{"formula": "a free-standing (010) film of 6 cation layers cut from monoclinic (P21/c) HfO2", "case": "with 2 × (O added as a peroxide) on each face per 26 Å² cell", "xc": "r2SCAN+rVV10", "remark": "not checked against measurements; the k-mesh can miss a band edge", "electron affinity measured from the bulk EC to the mean of the two surface vacuum levels [eV]": 3.60}
{"formula": "gaseous CoMe", "case": "name: methylcobalt", "xc": "PBE0-D3(BJ)//ωB97X-D3(BJ)", "remark": "not checked against measurements; a ground state's spin is unsure", "adiabatic electron affinity (AEA) [eV]": 0.61, "anion vertical detachment energy [eV]": 0.67}
{"formula": "amorphous In-Ga-Zn oxide (In:Ga:Zn = 1:1:4)", "case": "O atom (bonded to 1 Ga and 3 Zn; 3.17 Å from the defect) at an O vacancy holding one H (charge -1; as H on metal; the missing O was bonded to 4 Zn; nearest metals Zn at 1.9 Å, Zn at 2.1 Å, Zn at 2.1 Å, Zn at 2.8 Å and Zn at 3.0 Å)", "xc": "HSE06 on r2SCAN geometries", "remark": "such values missed their lab check; a learned potential made the glass; it may ionize in a larger cell; metals trap two of the electrons, and in HSE06 such forms are almost never as stable as charge +1", "¹⁷O C_Q [MHz]": 3.12}
{"formula": "underdense amorphous InGaZnO4 of density 4.75 g/cm³", "case": "O atom (bonded to 2 In and 1 Zn; 3.20 Å from the defect) at an O vacancy holding one H (charge -1; as H on metal; the missing O was bonded to 2 In and 1 Ga; nearest metals Ga at 1.9 Å, In at 2.0 Å, In at 3.1 Å, Zn at 3.1 Å and In at 3.8 Å)", "xc": "LAK on r2SCAN geometries", "remark": "such values missed their lab check; a learned potential made the glass; it may ionize in a larger cell; metals trap two of the electrons, and in HSE06 such forms are almost never as stable as charge +1; the sign means little, as η is near 1", "¹⁷O C_Q [MHz]": 3.21}
{"formula": "AlNi", "sg": "Pm-3m", "case": "carbon interstitial migration, highest-energy TS for 3D migration, C coordination: 2 Ni + 2 Al", "xc": "r²SCAN", "shortest C-Ni interatomic distance [Å]": 1.85, "shortest C-Al interatomic distance [Å]": 1.92, "distance from C to the nearest ideal Ni lattice site [Å]": 1.58, "jump length of C [Å]": 1.43}
{"formula": "CNC(CH3)NC* → CH3CNC* + CN* on Ru(0001)", "xc": "r2SCAN+rVV10//rev-vdW-DF2", "remark": "not checked against measurements", "reaction energy at infinite separation of the adsorbed species [eV]": 0.21}
{"formula": "AlFI2 adsorbed at the Al-terminated γ-TiAl(110) surface", "xc": "optB88-vdW//rev-vdW-DF2", "remark": "the same calculation in rev-vdW-DF2 missed its lab check on binding energies; some starts fell apart, so it may be short-lived", "adsorption Gibbs free energy ΔG_ads(T, p) at T = 200 °C and p = 10 Pa, harmonic approximation [eV]": -0.97, "adsorption Gibbs free energy ΔG_ads(T, p) at T = 300 °C and p = 10 Pa, harmonic approximation [eV]": -0.69, "adsorption Gibbs free energy ΔG_ads(T, p) at T = 400 °C and p = 10 Pa, harmonic approximation [eV]": -0.42}
{"formula": "dehydrated amorphous SiO2 with 1.4 free OH groups per nm² and strained, exposed Si atoms", "case": "B2H6 adsorbed, 10 Pa gas pressure, 1.45 nm² cell", "xc": "transition-state theory on ωB97M-V//r2SCAN+rVV10", "remark": "not checked against measurements; one patch of a glass that a learned potential made; the slab has a lower form", "log10 of the fractional coverage of physisorbed or chemisorbed intact molecules in equilibrium with the gas at 250 °C, not counting reactions": -6.8}
{"formula": "gas-phase bond fission of TiH2F2 yielding TiH2F + F", "xc": "r2SCAN-D4//ωB97X-D3(BJ)", "remark": "not checked against measurements", "BDE(0 K) [eV]": 6.35}
{"formula": "OH-terminated amorphous Al2O3 (7.2 OH nm⁻²)", "case": "reaction [C5H7O2]* + Ru(tmm)(CO)3 → [C5H7O2]Ru(tmm)(CO)2* + CO (Ru(tmm)(CO)3 = tricarbonyl(trimethylenemethane)ruthenium) at a full inhibitor layer of acetylacetone (enol) (bound by Hacac + OH* → C5H7O2* + H2O; 3.6 per nm²), 1.11 nm² surface unit cell", "xc": "rev-vdW-DF2//r2SCAN+rVV10", "remark": "not checked against measurements; an unconfirmed saddle; one patch of a glass that a learned potential made; the slab has a lower form", "ΔETS (vs. separated reactants) [eV]": 1.32, "Ea from the adsorbed state [eV]": 1.82}
{"formula": "(Mg, Ta)-codoped w-AlN with Mg on 25% and Ta on 12.5% of cation sites", "case": "(0001) film, in-plane biaxial strain -3%, a single quasi-random Al30Mg12Ta6N48 configuration", "xc": "r2SCAN+rVV10", "remark": "this method missed its lab check", "optical dielectric constant normal to the c-axis": 4.74, "ε∞,∥": 5.09}
{"formula": "loss of SiI from cyclo[CH(SiI)CHCHCHCH](a) to give Cp(a) + SiI(a) on tetragonal-phase MoSi2 (Si-terminated (112) surface)", "xc": "rev-vdW-DF2", "remark": "this method missed its lab check", "forward activation barrier from the adsorbed reactant [eV]": 0.85}
{"formula": "5-layer-thick MoSe2 nanosheet stacked as AbA BcB CaC AbA BcB", "case": "anion positions in capital letters, lowest atomic plane first", "xc": "rev-vdW-DF2", "remark": "not checked against measurements", "Δz between the facing atomic planes of layers 1 and 2 (bottom layer = 1) [Å]": 3.154, "Δz between the facing atomic planes of layers 2 and 3 (bottom layer = 1) [Å]": 3.155, "Δz between the facing atomic planes of layers 3 and 4 (bottom layer = 1) [Å]": 3.155, "Δz between the facing atomic planes of layers 4 and 5 (bottom layer = 1) [Å]": 3.154}
{"formula": "tetragonal (P42/nmc) Hf0.5Zr0.5O2 with La on 12.5% of the cation sites, Ce on 6.25% of the cation sites and compensating vacancies on 3.12% of the O sites", "case": "stress-free, one quasi-random Hf13Zr13La4Ce2O62 cell", "xc": "HSE06 on r2SCAN+rVV10 geometries", "remark": "the same calculation in r2SCAN+rVV10 missed its lab check; the polar phase is strongly distorted; the tetragonal cell is distorted, and is tetragonal only on average", "energy relative to the polar orthorhombic Pca2_1 phase [meV per formula unit]": -7.4}
{"formula": "Ge(100)-(2×1), with one H on each dimer atom", "case": "reaction Ge-H* + PCl3 → Ge-Cl* + PHCl2, 1.28 nm² cell", "xc": "rev-vdW-DF2//r2SCAN+rVV10", "remark": "r2SCAN+rVV10 missed its lab check on barriers", "Ea from the adsorbed state [eV]": 0.98, "ΔETS (vs. separated reactants) [eV]": 0.70}
{"formula": "IrBr2 + Cl⁺ + 2e⁻ channel in the electron ionization of gas-phase IrClBr2", "xc": "B2GP-PLYP-D3(BJ)//ωB97X-D3(BJ)", "remark": "not checked against measurements", "thermochemical threshold Eth(0 K) [eV]": 15.50}
{"formula": "Al3Ni5", "sg": "Cmmm", "case": "substitutional N (N_Ni) in the off-centre configuration, the 4h Ni site, with the a axis shorter than b", "xc": "PBEsol", "remark": "not checked against measurements", "ΔEf relative to the most stable N site (Ni-rich limit set by E_f = 0 for a native defect) [eV]": 0.42, "ΔEf relative to the most stable N site (Al-rich limit set by E_f = 0 for a native defect) [eV]": 0.08, "relative formation energy of N (most stable site = 0) at chemical potentials midway between the two limits [eV]": 0.25}
{"formula": "aqueous conversion of [RuOF4(H2O)] (octahedral, triplet) to [RuOF4] (square pyramidal, singlet)", "case": "balanced with H2O(l)", "xc": "LC-ωPBE-D3(BJ)/SMD//B3LYP-D4 with no outer waters", "remark": "not checked against measurements", "ΔG° at 25 °C [kJ/mol]": 7.2}
{"formula": "gas-phase reaction Al(CH3CH(CH3)O)(CH3)2 → Al(CH3CH(CH3)O)(CH3) + CH3", "xc": "a collision-limit estimate on ωB97M-V//PBE0-D3(BJ) with Lindemann falloff", "remark": "not checked against measurements", "log10 of an upper bound on the rate constant in s⁻¹ at 300 °C, in 100 Pa of N2": -14.5}
{"formula": "monoclinic ZrO2(-111), hydroxylated (4.5 bridging OH per nm²)", "case": "reaction MoCl5 → MoCl4* + Cl*, 1.33 nm² surface unit cell", "xc": "HSE06-D3(BJ)//r2SCAN+rVV10", "remark": "r2SCAN+rVV10 missed its lab check on barriers; an unconfirmed saddle; includes a rearrangement of the surface; other bonds change too; the saddle may be that of another motion", "Ea from the adsorbed state [eV]": 0.38}
{"formula": "bare Ru(0001) versus amorphous SiO2 with 4.1 OH per nm²", "case": "initial uptake of tricarbonyl(1,3-cyclohexadiene)ruthenium after the inhibitor acetylacetone (enol) (100 Pa; a full layer wherever it stays), precursor at 10 Pa", "xc": "transition-state theory on rev-vdW-DF2//r2SCAN+rVV10 (no better than guessing on published processes)", "remark": "this method missed its lab check on sticking probabilities; first steps on ideal surfaces, not a film's selectivity; one patch of a glass that a learned potential made; the limits are for a further step that takes 1 s or no time; the slab has a lower form; this approach missed its lab check on selectivity; uptake on Ru(0001) is rough; uptake on SiO2 may be too low", "lower bound on the base-10 logarithm of the uptake rate on Ru(0001) relative to SiO2 at 150 °C": -11.3, "lower bound on the base-10 logarithm of the uptake rate on Ru(0001) relative to SiO2 at 250 °C": -9.3, "lower bound on the base-10 logarithm of the uptake rate on Ru(0001) relative to SiO2 at 350 °C": -7.8, "upper limit of log10(R_Ru(0001)/R_SiO2) for uptake at 150 °C": -2.0, "upper limit of log10(R_Ru(0001)/R_SiO2) for uptake at 250 °C": 0.1, "upper limit of log10(R_Ru(0001)/R_SiO2) for uptake at 350 °C": -0.2}
{"formula": "Pd2Y3Si3", "sg": "Cmcm", "case": "r²SCAN geometry, a < b < c setting", "xc": "LAK", "vF (Fermi-surface average) [×10⁵ m/s]": 4.51}
{"formula": "the reaction SiHCl3* → SiCl3* + H* on Si-terminated CoSi2(111) precovered with 9.0 Cl per nm²", "case": "1.12 nm² cell", "xc": "harmonic transition-state theory on r2SCAN+rVV10//rev-vdW-DF2", "remark": "the same calculation in rev-vdW-DF2 missed its lab check on clean surfaces' barriers; the barrier may be too high, as the path starts above the reactants' lowest state; the surface itself rearranges; the layer rearranges into a higher form than its reference, and a lower one may exist; may include a further rebuilding of the surface; may be too fast, as any rise to the separated fragments isn't counted", "log10(reaction probability per collision from the gas) at 300 °C, site blocking by the layer ignored": -27.1}
{"formula": "SiH2(NMe2)2 adsorbed on bare TiN(100)", "case": "associative (non-dissociative) adsorption at 0.86 nm⁻²", "xc": "rev-vdW-DF2", "remark": "the same calculation in r2SCAN+rVV10 missed its lab check", "adsorption energy E_ads (negative = exothermic) [eV]": -2.20}